Formula, Symmetry, Case, Method, Result
MgSnP, R-3m, "(10-11) surface, 7.6 Å film", MGGAC, theoretical E_gap 0.0 eV
Al2S2Se, I41md, -, PET-MAD-S 1.6 (machine-learned potential), isotropic shear modulus μ (Hill approximation) 22.53 GPa; modulus of elasticity (Hill average) 54.63 GPa; c11 78.57 GPa; c12 12.46 GPa; c13 13.36 GPa; c33 53.46 GPa